DFT results

At the DFT-r2SCAN level, tetragonal Mn2OSe [P-4m2, #115] shows a net magnetic moment μ of 0.0 μ_B/atom.

At the DFT-PBE level, AlMo4S8 [F-43m] shows a net magnetic moment μ of 0.1 μ_B/atom.